Q: What does r2SCAN+rVV10 give for a surface O atom (bonded to 2 Hf, and to Al of the adsorbate; 0.2 Å below the adsorbate-free surface's top heavy atom) beside the adsorbed product of the step O-H* + AlMe2Cl → O-AlMeCl* + CH4 on hydroxylated monoclinic HfO₂ (001) facet with 7.6 μ-OH groups per nm² (coverage 0.95 per nm²) (remark: the product may have lower forms)?
A: The shortest bond length O-Hf is 2.04 Å, the longest bond length O-Hf is 2.15 Å and the bond length O-Al (to the adsorbate) is 1.83 Å.